First-principles data

Pca2_1 Hf0.5Zr0.5O2(001) ferroelectric capacitor with Si-terminated CoSi2(001) electrodes under short-circuit boundary conditions, 8 cation planes thick, ordered alloy, fluorite-type CoSi2 strained to fit the film, abrupt single-domain model, polarization counted from cubic fluorite, with 1/2 N added for each outermost cation at its top interface, polarized toward the top interface, at the interface that the polarization points toward by r²SCAN+rVV10 (remark: not checked against measurements; the electrode is strained by up to 5.1%; the film reconstructed here) → density of atomic contacts across the interface between film-side O and electrode-side Si 7.6 per nm², smallest interatomic separation between film-side O and electrode-side Si 1.68 Å, avg. contact length, film O to electrode Si 1.68 Å, density of atomic contacts across the interface between film-side N and electrode-side Si 3.8 per nm², smallest interatomic separation between film-side N and electrode-side Si 1.76 Å, avg. contact length, film N to electrode Si 1.76 Å